DFT results

r2SCAN gives the recoil ejection of F from the surface of initially bare MgO(100) surface with O replaced by 2 F (2.8 per nm²) (kick along the outward normal to the F atom, which has 4 F-Mg bonds to the surface and lies 2.01 Å below the highest atom, 1.41 nm² cell at 0 K) a ⟨d(F-Mg)⟩ to the surface before the kick of 2.09 Å, an initial Bader charge of the F recoil atom of -0.90 e and an average QTAIM charge of the Mg atoms directly bonded to it before the impulse of 1.69 e.